Simulation summary

AcPt2Sn2 (space group P2_1/m) by DFT-r2SCAN → mass density 12.03 g cm⁻³, energy above the convex hull of competing phases -72 meV atom⁻¹, cohesive energy (E_coh) 5.27 eV/atom, density of states at the Fermi energy 0.48 per eV per atom
BiGdO6Sc2 (space group Pmn2_1) by r2SCAN, at 300 K with vibrations → mean atomic volume at room temperature (r²SCAN, lattice vibrations included) 12.94 Å3/atom
N2SeZr2 (space group P6_3/mmc) by DFT-r2SCAN → r2SCAN electronic dielectric constant 9.34
GaMnY (space group P-62m) by DFT-r2SCAN → mean atomic volume 20.6 Å3/atom
P3Sc2 (space group Pmn2_1) by a learned potential, on a structure that the potential relaxed and DFT didn't → V_MLIP (MLIP-relaxed geometry, not DFT-relaxed) 18.27 Å3/atom, formation energy from a machine-learning potential on its own relaxed structure without DFT relaxation -1.247 eV/atom, ΔE_MLIP vs. competing phases (MLIP-relaxed, not DFT-relaxed) 61 meV atom⁻¹
CuFeO5V (space group P-1) by DFT-r2SCAN → net magnetization 0.00 μ_B/atom
Ni2AlSi (space group I4/mmm) by DFT-PBE → net magnetization 0.00 μ_B/atom
Mn3Ni8Sb5 (space group Pm-3m) by DFT-r2SCAN → formation energy from the elements -0.05 eV/atom
InPb3Te4 (space group Fm-3m) by DFT-HSE06 → theoretical minimum direct band gap 0.48 eV
Fe2MnNi4Sb4 (space group P-42m) by DFT-r2SCAN → mean atomic volume 17.8 Å3/atom
AlCsO4Ti (space group R-3m) by DFT-r2SCAN → net magnetization 0.00 μ_B/atom
quadruple perovskite CaCu3Fe4O12 (space group Im-3) by r2SCAN+U → maximum local moment m_max 3.82 Bohr magnetons, saturation magnetization 0.00 T, abs((N_↑ − N_↓)/(N_↑ + N_↓)) at E_F 0.0 %, energy change from FM to the most stable non-FM ordering -31 meV per magnetic atom
C2K2NiO6 (space group R-3m) by DFT-r2SCAN → net magnetization 0.00 μ_B/atom
CoO6Pt3 (space group Cmmm) by DFT-r2SCAN → theoretical minimum direct band gap 0.50 eV
P-Cu2S4W by r2SCAN+rVV10 → theoretical minimum direct band gap 1.89 eV
gamma′-AlNi3 by DFT-PBE → net magnetization 0.18 μ_B/atom; vs measured: saturation moment per atom 0.0563 μB (magnetization measurement)